First-principles data

compound, symmetry, case, theory, remark, result, measured
MoNi4, "I4/m, #87", "(110) biaxial strain, ε_∥ = +2%, ε_⊥ = 0", PET-OMAD-S (machine-learned potential), -, elastic strain energy 14.08 meV atom⁻¹; mean in-plane normal stress in the tension-positive convention 9.514 GPa, -
ScIrSi3, "I4mm, #107", lattice fixed to that of YIrSi3, DFT-PBEsol, -, electronic density of states near the Fermi level (within about 0.2 eV) 0.327 states/eV per atom, -
Au3GaTe4, "I-42m, #121", -, DFT-PBEsol, without LO-TO splitting, top zone-centre optical mode 192 1/cm, -
Pb3SeTe2, "Cmmm, #65", 4 GPa, DFT (r2SCAN), -, volume per atom 28.0 A^3/atom, -
EuCu2Si2, "I4/mmm, #139", 16 GPa, DFT-PBEsol, -, volume per atom 14.2 A^3/atom, -
TiSOCl6, "P-1, #2", -, r2SCAN+D3(BJ), -, harmonic average of the effective mass of holes over crystal directions 2.541 m0, -
TaNbW2, "Pmmm, #47", +1.5% (001) biaxial strain, SG4, -, electronic density of states near the Fermi level (within about 0.2 eV) 0.703 states/eV per atom; ⟨v_F⟩ 6.611 10⁵ m/s; elastic strain energy 6.536 meV atom⁻¹; mean in-plane normal stress in the tension-positive convention 4.461 GPa, -
HfRuRhIn, "P-43m, #215", -, MACE-MPA-0 (machine-learned potential), -, Hill shear modulus 78.95 GPa; Young's modulus (Voigt–Reuss–Hill average) 206.3 GPa; max. Γ phonon freq. (computed cell) 218.3 1/cm; total-energy difference E − E(ordered F-43m) -7.100 meV atom⁻¹; Hill-averaged Poisson ratio 0.306; longitudinal wave speed c_L in a polycrystal 4.805 km s⁻¹, -
InSiO3, P-31m, -3% uniaxial strain along [1-100], evGW0@r2SCAN, -, calculated energy band gap 4.51 eV, -
Ti5Se3S, "Cm, #8", -, DFT (r2SCAN), -, formation energy from the elements -1.24 eV atom⁻¹, -
In4SiO8, "C2/m, #12", 16 GPa, WC, -, calculated smallest direct gap 1.420 eV, -
Sr2PdPtAu2Al4, "Amm2, #38", -, PET-OMat-S (machine-learned potential), without LO-TO splitting, top zone-centre optical mode 319 1/cm, -
Ga8B4AsPSb10, "Cm, #8", -, hybrid DFT (HSE06), -, calculated energy band gap 0.17 eV, -
Ti4Ir2Co, "R-3m, #166", -, DFT (LDA), -, total magnetic moment per atom 0.00 μ_B/atom, -
Nb5Ta, P-62m, -, DFT (r2SCAN), -, electronic density of states near the Fermi level (within about 0.2 eV) 1.292 states/eV per atom, -
IrF4, "Fdd2, #43", +1% (100) biaxial strain, DFT-PBEsol, -, calculated energy band gap 0.00 eV, -
hexagonal diamond Si, P63/mmc, +0.75% shear strain between [11-20] and [0001], vdW-DF3-opt1, -, harmonic average of the effective mass of holes over crystal directions 0.263 m0; elastic strain energy 0.169 meV atom⁻¹; σ_shear 0.357 GPa, unstrained Si (Fd-3m): hole mass 0.537 m_e
Zr4C2TeSe, "P-6m2, #187", -, r2SCAN+rVV10, -, volume per atom 17.3 A^3/atom, -
CuP2MoSe6, "C2, #5", -, rev-vdW-DF2, -, total magnetic moment per atom 0.29 μ_B/atom, -
AgCd2GaO4, "Ama2, #40", -, BLYP, doubtful: it includes the strain energy of another functional's geometry, formation energy from the elements -1.08 eV atom⁻¹, -
SrNbF6, "Fm-3m, #225", -3.6% [110] uniaxial strain, DFT (r2SCAN), -, theoretical density 2.900 g/cm3; average nearest-neighbor distance 2.033 Å; shortest center-to-vertex distance in the F coordination polyhedron 1.979 Å; longest center-to-vertex distance in the F coordination polyhedron 1.982 Å; average strain perpendicular to the loading direction 1.569 %, -
MnAgGa2Te4, "I-42m, #121", -, DFT (LDA), doubtful: it includes the strain energy of another functional's geometry, formation energy from the elements -0.04 eV atom⁻¹, -
SnTe2, P63mc, -, vdW-DF3-opt2, -, formation energy from the elements -0.12 eV atom⁻¹, -
BaCu2SnGe, "I4mm, #107", +1.2% (001) biaxial strain, optB88-vdW, -, electronic density of states near the Fermi level (within about 0.2 eV) 0.407 states/eV per atom, -
Ni7Ge, P-6m2, +3.6% biaxial strain in the (0001) plane, rVV10, -, total magnetic moment per atom 0.35 μ_B/atom, -
Cd4SSe2Te, P-4m2, +1% uniaxial strain along [001], Stillinger-Weber (force field), -, "elastic strain energy 0.528 meV atom⁻¹; σ (uniaxial, tension positive) 0.601 GPa", -
Sc2AlNbO7, "C2/m, #12", "ordering with C2/m symmetry, 0% of pairs unlike", hybrid DFT (HSE06), doubtful: it includes the strain energy of another functional's geometry, total-energy difference E − E(ordered Cm) 88.74 meV atom⁻¹, -
CoPt7, "Fm-3m, #225", -, DFT (r2SCAN), doubtful, total magnetic moment per atom 0.55 μ_B/atom, -
Sc2AuSi3, P-6m2, -, DFT-PBEsol, -, theoretical density 6.166 g/cm3; average nearest-neighbor distance 2.571 Å; lattice parameter along the a axis 4.177 Å; cell parameter along the c axis 6.614 Å; average distance from the Si site to its first coordination shell 2.777 Å, -
Cs2PbCl4, "C2/m, #12", -, WC, without LO-TO splitting, top zone-centre optical mode 202 1/cm, -
NaLiMnS2, "Cm, #8", -, DFT-PBEsol, -, elastic Debye temperature θ_D 365.0 K, -
Pd2AgSn, "P4/mmm, #123", -, DFT-PBEsol, -, C13 145.4 GPa; C33 181.2 GPa; C44 66.39 GPa; Hill-averaged Poisson ratio 0.380; longitudinal wave speed c_L in a polycrystal 4.291 km s⁻¹; transverse sound velocity v_t of the polycrystalline aggregate 1.889 km s⁻¹, -